Crystal & Symmetry & Functional & Remark & Result & expt. \\
\hline
rhombohedral Cs$_{2}$LiCu$_{3}$F$_{12}$ & R$\bar{3}$m & HSE06 & - & maximum atomic magnetic moment μ$_{max}$ 1.29 Bohr magnetons; μ_0M_s 0.00 T; energy advantage of parallel spin alignment over the best alternative arrangement -59 meV per magnetic atom & - \\
Y2Mn2O5 & P-3m1 & r²SCAN+U & - & maximum atomic magnetic moment μ$_{max}$ 4.11 Bohr magnetons; μ_0M_s 0.00 T; energy advantage of parallel spin alignment over the best alternative arrangement -86 meV per magnetic atom & - \\
tetragonal ZnMnO$_{2}$ & I$\bar{4}$2d & r²SCAN+U & - & maximum atomic magnetic moment μ$_{max}$ 4.01 Bohr magnetons; μ_0M_s 0.00 T; energy advantage of parallel spin alignment over the best alternative arrangement -99.9 meV per magnetic atom & - \\
monoclinic MoMnCo$_{2}$B$_{2}$ & P2$_{1}$/m & r2SCAN & - & maximum atomic magnetic moment μ$_{max}$ 3.09 Bohr magnetons; μ_0M_s 0.00 T; modulus of the electron spin polarization P(E$_{F}$) 0.00 %; energy advantage of parallel spin alignment over the best alternative arrangement -104 meV per magnetic atom & - \\
tetragonal Ti$_{5}$Sn$_{2}$Si & I4/mcm & r2SCAN & - & maximum atomic magnetic moment μ$_{max}$ 0.32 Bohr magnetons; μ_0M_s 0.00 T; modulus of the electron spin polarization P(E$_{F}$) 0.00 %; energy advantage of parallel spin alignment over the best alternative arrangement -4 meV per magnetic atom & - \\
MnScO3 & P63cm & r²SCAN+U & - & maximum atomic magnetic moment μ$_{max}$ 3.24 Bohr magnetons; μ_0M_s 0.28 T; energy advantage of parallel spin alignment over the best alternative arrangement -61.2 meV per magnetic atom & ordered moment = 4 μB (hexagonal, for Mn, 4.2 K, approximate) \\
ZnV3O7 & Pnma & r²SCAN+U & - & maximum atomic magnetic moment μ$_{max}$ 0.73 Bohr magnetons; μ_0M_s 0.26 T; energy advantage of parallel spin alignment over the best alternative arrangement 1 meV per magnetic atom & - \\
orthorhombic Ca$_{3}$Sc & Pbcm & r2SCAN & - & maximum atomic magnetic moment μ$_{max}$ 0.47 Bohr magnetons; μ_0M_s 0.05 T; modulus of the electron spin polarization P(E$_{F}$) 4 %; energy advantage of parallel spin alignment over the best alternative arrangement 15 meV per magnetic atom & - \\
monoclinic MnGeS$_{3}$ & C2/c & r²SCAN+rVV10 & - & maximum atomic magnetic moment μ$_{max}$ 4.26 Bohr magnetons; μ_0M_s 0.00 T; energy advantage of parallel spin alignment over the best alternative arrangement -33 meV per magnetic atom & - \\
VCu2Bi & P4/mmm & r²SCAN+rVV10 & - & maximum atomic magnetic moment μ$_{max}$ 1.77 Bohr magnetons; μ_0M_s 0.00 T; modulus of the electron spin polarization P(E$_{F}$) 0.00 % & - \\
cubic FeAlSb & F$\bar{4}$3m & r²SCAN+rVV10 & - & maximum atomic magnetic moment μ$_{max}$ 2.13 Bohr magnetons; μ_0M_s 0.00 T; modulus of the electron spin polarization P(E$_{F}$) 0.00 %; energy advantage of parallel spin alignment over the best alternative arrangement -50 meV per magnetic atom & - \\
trigonal HfMnNiZn$_{2}$Ge$_{4}$ & P3m1 & r2SCAN & the magnetic order is undecided & maximum atomic magnetic moment μ$_{max}$ 3.91 Bohr magnetons; modulus of the electron spin polarization P(E$_{F}$) 14 % & - \\